DFT results

Calculations on C on O's site next to a vacancy of O in alpha-Al2O3 in R-3c (net spin 0 μB at charge +2 and 1 μB at charge +1, in a metastable form at charge +2) with DFT-r2SCAN (remark: a lower electronic state was found; such energies were too low in their lab check) yield a classical (Franck-Condon) emission energy for radiative electron capture at charge +2 of 2.27 eV, an optical ionization energy (vertical) for electron detrapping from charge +1 of 6.67 eV, a vertical emission energy for radiative hole capture at charge state +1 of 0.48 eV and a vertical optical transition energy for hole ionization at q = +2 of 4.88 eV.